r²SCAN run on zinc indium sulfide, sheet (remark: doubtful) finished: ionization potential = 6.6 eV
MACE-MPA-0 (machine-learned potential) run on CoNb6Rh (P-4m2) finished: second-order elastic constant C44 = 58.69 GPa, Poisson's ratio νH in the Hill approximation = 0.330, longitudinal wave velocity of the polycrystalline aggregate = 5.771 km/s, transverse elastic wave velocity in the polycrystal = 2.904 km/s, Debye temperature from elastic wave velocities = 378.8 K
HSE06+D3 run on Cl4GaHg (P-1) finished: V/N = 29 Å³/atom
HSE06 run on LaMnNP (P4/nmm), ferromagnetic order (remark: doubtful) finished: enthalpy of formation = -1.0 eV per atom
r²SCAN run on Ba4Mg3Zn (P4/mmm), +1.2% biaxial strain in the (001) plane finished: εzz (z normal to the (001) plane) = -1.428 %
PBEsol run on Ge2O5Sc2 (P-3m1) (remark: doubtful: it includes the strain energy of another functional's geometry) finished: enthalpy of formation = -2.2 eV per atom
PBEsol run on InN5Sc2Y2 (Immm) finished: median energy of optical excitations = 4.248 eV, ΔE vs. Imm2 order = 4.557 meV/atom
EV93 run on phosphonium bromide (P4/nmm) finished: conduction-band effective mass = 0.54 m₀
SCAN run on Ti2IrGe2 (P4/mbm) finished: near-Fermi-level density of states (DOS, window half-width ≈ 0.2 eV) = 0.536 states/eV per atom
SCAN+rVV10 run on B2Fe3U (P6/mmm) finished: near-Fermi-level density of states (DOS, window half-width ≈ 0.2 eV) = 0.469 states/eV per atom
SevenNet-l3i5 (machine-learned potential) run on Nb3Co2NiSi3 (P3m1), +1% uniaxial strain along [0001] finished: strain energy = 0.259 meV/atom, uniaxial stress (+ tensile, − compressive) = 0.565 GPa
LDA run on CF2Sc2 (R-3m), shear strain of +2.25% between the [11-20] and [0001] directions (remark: doubtful) finished: conduction-band effective mass = 0.63 m₀